Calculated properties

compound & symmetry & case & method & result \\
\hline
trigonal HfZr$_{2}$TaN$_{4}$ & P3m1, no. 156 & neutral hafnium vacancy defect (VHf), supercell size: 32 atoms & DFT-PBEsol & density of states within about 0.4 eV of the Fermi energy 0.243 states/eV per atom \\
tetragonal Ta$_{5}$GaSi$_{2}$ & I4/mcm, no. 140 & neutral silicon antisite on the gallium site (SiGa), 32-atom supercell, referenced to the pure elements & DFT-r2SCAN & energy of formation -0.64 eV \\